First-principles data

r²SCAN+rVV10 predicts that the band of the O-H stretch of weakly hydrogen-bonded OH bonded to Si (one mode per cell) at the reacting site after the step O-H* + SiHCl3 → O-SiHCl2* + HCl on amorphous SiO2 with 4.1 OH per nm² (1.5 nm² cell) (remark: not checked against measurements; one small patch, and a learned potential made the glass; the product may have lower forms) has an I$_{IR}$ per cell (E ⊥ surface) of 16 km/mol.
GGA-PBEsol predicts that the band of the Si-H stretch of SiH bonded to three Si (one mode per cell) at the reacting site after the step Si-H* + HfBr4 → Si-HfBr3* + HBr on Si(100)-(2×1) with the dangling bond of each dimer atom saturated by H (supercell cross-section 1.2 nm²) (remark: not checked against measurements; the product may have lower forms) has an I$_{IR}$ per cell (E ⊥ surface) of 5.6 km/mol.